Computed values

crystal & symmetry & case & method & remark & result \\
\hline
Ag3Au4Zr2 & C2/m & - & HSE06 & - & volume 18.2 Å³ per atom \\
Mo6Nb2Ta & C2/m & - & SevenNet-l3i5 (machine-learned potential) & - & lowest optical phonon at the zone centre (negative if imaginary) 102.4 cm⁻¹ \\
thorium nitride iodide & P4/nmm & - & MS-B86bl & doubtful: it includes the strain energy of another functional's geometry & formation energy -1.69 eV per atom \\
BSn3Zr5 & P6_3/mcm & - & PBEsol & - & density of states within about 0.4 eV of the Fermi level 0.587 states/eV per atom \\
ClCoF & P2_1/m & 90° spiral spin structure & LDA+U & doubtful: the run may have ended in a false, metastable or unconverged electronic or spin state & theoretical band gap 0.55 eV \\
YAgCuPb & F-43m & - & PET-OMat-S (machine-learned potential) & - & shear modulus (Hill average) 15.73 GPa; Young's modulus (Hill average) 43.87 GPa; elastic constant C11 76.66 GPa; elastic constant C12 66.00 GPa; elastic constant C44 31.19 GPa; Poisson's ratio (Hill average) 0.395 \\
Sc4CoAg3 & P4/mmm & +3.6% uniaxial strain along [001] & EV93 & - & magnetic moment 0.06 μB per atom \\
Al3In4N7 & R3m & in the Sc4Al3N7 lattice & CAM-B3LYP+SOC & - & theoretical smallest direct gap 6.168 eV \\
AuCr2Ni & P4/mmm & - & HSE06 & doubtful: it includes the strain energy of another functional's geometry & formation energy 0.12 eV per atom \\
Ga2In2PSb3 & P-4m2 & - & N12 & without LO-TO splitting & highest zone-center phonon 291 cm⁻¹ \\
ordered HgSe0.125Te0.875 & Pmm2 & ε_biax = -1.2% in the (001) plane & PBEsol & - & volume 33.6 Å³ per atom \\
GePt3SiTi & P-6m2 & - & PBEsol & - & volume 14.8 Å³ per atom \\
S10SnTi4 & C2/m & - & PET-OMAD-S+D3(BJ) (machine-learned potential) & - & formation energy -1.27 eV per atom \\
Al3As4B & Cm & - & SevenNet-l3i5+D3(BJ) (machine-learned potential) & - & volume 20.3 Å³ per atom \\
CGaMo2 MAX phase & P6_3/mmc & - & mBEEF & - & density of states within about 0.2 eV of the Fermi level 0.533 states/eV per atom \\
AuFePd2 & P4/mmm & uud spin arrangement & AM05 & - & density of states within about 0.4 eV of the Fermi level 0.821 states/eV per atom; spin polarisation near the Fermi level -12.73 %; largest spin moment on one atom 3.098 μB; energy relative to the parallel start 87.58 meV per Fe atom \\